First-principles data

Sb at the bcc Mo Σ17 (530)[001] symmetric tilt grain boundary, replacing Mo at the most compressed boundary site, coverage of one solute atom per 0.87 nm²; r2SCAN (remark: this method missed its lab check); segregation energy ΔE_seg from a bulk Mo substitutional site (negative if bound) -0.23 eV